First-principles data

Calculations on CsMgPS4 (P21/m) with HSE06 yield a calculated energy gap of 3.46 eV.